## RhCo7 (space group #187), ruthenium dopant on a cobalt site (site 2 of 3), 1 out of 21
DFT-r2SCAN results
DOS near EF (about ±0.4 eV): 0.870 states/eV per atom
spin polarization near the Fermi level: -59.01 %
M_tot per cell: 39.67 μ_B
max. atomic spin moment ms: 1.954 μ_B